Computed values

## pristine α-Al2O3(0001), band of the antisymmetric N-C stretch of CH3 bonded to N (the lower in wavenumber of 2 such; one mode per cell) at the reacting site after the step SiMe2(NMe2)2 → SiMe2(NMe2)* + NMe2*, cell area 1.4 nm²
r2SCAN+rVV10 results
remark: such values missed their lab check in r2SCAN+rVV10; other bonds also changed, which the equation doesn't show; the product may have lower forms
harmonic frequency: 1035 cm⁻¹

## Zn2SnO4 (P4122) doped to 3.1×10²¹ cm⁻³ with W on the Sn sublattice (25% of sites), periodic dopants in the neutral charge state, lattice vectors of the r2SCAN-relaxed undoped host, spin-orbit effects omitted
LAK on r2SCAN geometries results
remark: not checked against measurements; one dopant per cell can't show mixed charge states; dopant states pin the Fermi level, so the carrier count is an estimate
free electrons per dopant: 0.02

## wurtzite GaN co-doped with Zn (16.7% of cation sites) and Si (16.7% of cation sites), -2% biaxially strained (0001) film, disorder represented by a single Ga32Zn8Si8N48 SQS, concerted polarization flip through the flat-layered hexagonal structure
LDA results
remark: not checked against measurements
ferroelectric switching barrier: 638.9 meV per formula unit
energy difference between the reversed and initial states at fixed dopant positions: 2.1 meV per formula unit
spontaneous polarisation along c, taken as half the switched charge: 148.5 μC cm⁻²

## α-cristobalite SiO2(101) with 4.9 NH2 per nm², etch step (*O)2SiF2 + HCl(g) → (*O)SiClF2 + *OH (HCl breaking the Si-O back bond; once the site has reacted with 1 HF), 1.63 nm² cell
HSE06-D3(BJ)//r2SCAN+rVV10 results
remark: not checked against measurements; a proton is already shared or passed in the adsorbed state; the surface is metastable, as it has a lower form
reactant adsorption energy (negative if bound): -0.69 eV

## V2AlC [P63/mmc], B migration by the interstitial mechanism, in the fastest direction, within the (001) plane, under 1 bar each of B2H6 and H2, as if the solution stayed dilute and no compound formed
r2SCAN+rVV10 + harmonic transition-state theory on rescaled r2SCAN geometries and vibrations results
remark: not checked against measurements
log10 permeability in atoms/(m·s) at 100 °C: -5.6
log10 permeability in atoms/(m·s) at 400 °C: 9.1
log10 permeability in atoms/(m·s) at 800 °C: 16.0

## diamond cubic Si [Fd-3m], S on Si's site next to Se on Si's site, net spin 0 μB at charge +2 and 1 μB at charge +1
HISS results
remark: such values missed their lab check
PL FWHM (0 K, electron capture, initial charge +2): 0.05 eV
0 K emission peak width (FWHM) for capture of a VBM hole by the +1 charge state: 0.06 eV

## cubic aluminum arsenide (AlAs) [F-43m, cubic], under [211] uniaxial tensile stress
r2SCAN results
effective elastic modulus of the slowest sound wave at tensile strain ε = 17.5%: 11.6 GPa

## wurtzite ZnO, Ru dopant on a Zn site, total magnetization (μB): 1 for q = +3, 0 for q = +2
DD-r2SCAN results
ε(3+/2+) − Ev: 0.60 eV
Ec − ε(3+/2+): 2.75 eV

## clean Pt(111), band of the symmetric Pt-O stretch of O bonded to three Pt (mixed with the Pt-O stretch of O bonded to Pt and Ru; one mode per cell) at the reacting site after the step RuO4 → RuO3* + O*, cell area 1.1 nm²
PBEsol results
remark: such values missed their lab check in r2SCAN+rVV10; the product may have lower forms
harmonic frequency: 455 cm⁻¹

## ordered Hf0.5Zr0.5O2 [P21, monoclinic], Re dopant on a Zr site, ordered phase of the alloy
HSE06 results
minimum Re–O interatomic distance in charge state +3: 1.76 angstrom
distance of the Re atom from the lattice site, charge +3: 0.07 angstrom
minimum Re–O interatomic distance in charge state +2: 1.83 angstrom
distance of the Re atom from the lattice site, charge +2: 0.05 angstrom
minimum Re–O interatomic distance in charge state +1: 1.95 angstrom
distance of the Re atom from the lattice site, charge +1: 0.06 angstrom

## a-InZnO (In:Zn = 1:3), Zn atom (bonded to 4 O; 3.25 Å from the defect) at an O vacancy holding two H (charge 0; as two H on metals; the missing O was bonded to 1 In and 3 Zn; nearest metals In at 2.0 Å, Zn at 2.1 Å, Zn at 2.1 Å, Zn at 2.3 Å and In at 3.3 Å)
r2SCAN results
remark: such values missed their lab check; a learned potential made the glass
⁶⁷Zn quadrupole coupling constant (C_Q): -12.7 MHz
asymmetry ηQ of the quadrupole coupling tensor: 0.85

## one Fe atom adsorbed on the (0001) face of Ru whose fcc hollows are saturated with H, including reactions with the surface
RPBE results
remark: the same calculation in r2SCAN+rVV10 missed its lab check; it reacts with the surface, and a lower structure may well be missing
single-atom adsorption strength relative to the gas-phase atom (higher = more strongly bound): 2.65 eV

## m-ZrO2(-111) fluorinated to 18.0 F per nm², ligand transfer F* + B(CH3)3 → CH3* + BF(CH3)2, which hands CH3 to a top Zr atom (originally bonded to 5 F and 3 O), 1.33 nm² surface cell
rev-vdW-DF2//r2SCAN+rVV10 results
remark: not checked against measurements; the starting site has a lower form; the surface is metastable, as it has a lower form
adsorption energy before reaction (negative if bound): -0.32 eV
reaction energy at infinite separation of both reactants and products: 0.73 eV
reaction energy from the separated reactants to the adsorbed products, before desorption: 0.65 eV
desorption energy of the product molecule: 0.07 eV

## a shorted capacitor of polar (Pca21) Hf0.5Zr0.5O2 (001) on Ti-ended TiN(111) and under Ta(110), 8 cation planes thick, ordered alloy, rock-salt TiN and bcc Ta strained to fit the film, abrupt single-domain model, polarization counted from cubic fluorite, polarized away from the top interface
PBEsol on r2SCAN+rVV10 geometries results
remark: not checked against measurements; the film became distorted at an interface
electric field in the film perpendicular to the interfaces (positive in the polarisation direction): -3.1 MV/cm

## HfO2(-111) (monoclinic, fluorinated, F coverage 18.3 nm⁻²), surface Hf atom (bonded to 3 O and 4 F, and to F of the adsorbate; 2.2 Å below the adsorbate-free surface's top heavy atom) beside intact adsorbed WF6, θ = 0.76 nm⁻²
PBEsol ΔSCF on r2SCAN+rVV10 geometries results
remark: its lab check passed, but had no case like this; the surface is metastable, as it has a lower form; a bond of the surface opens; less sure for a transition metal in a compound
Hf 4f7/2 core-level shift with respect to the substrate line: 1.04 eV

## reaction Ru(acac)3* → Ru(CH3C(O)CC(CH3)O)(acac)2* + H* on Al-terminated RuAl(100) precovered with 22.3 Ru per nm², 1.61 nm² cell, acac: acetylacetonate
harmonic transition-state theory on r2SCAN+rVV10//rev-vdW-DF2 results
remark: the same calculation in rev-vdW-DF2 missed its lab check on clean surfaces' barriers; may include the slab's own magnetism; the search may have missed a lower arrangement of the layer; may be too fast, as any rise to the separated fragments isn't counted
log10(kf/s⁻¹) at 200 °C: 2.0
log10(kf/s⁻¹) at 300 °C: 4.0
log10(kf/s⁻¹) at 400 °C: 5.4
log10 of the fraction of gas-phase collisions with the surface that lead to reaction at 300 °C: 0.0